Simulation summary

crystal	symmetry	method	mixing energy relative to ScClI₂ and ScClBr₂ in the C2/m structure [meV per atom]
ScClIBr	#5	r2SCAN+rVV10	4.419
Sc₂Cl₂IBr₃	#1	DFT (LDA)	3.437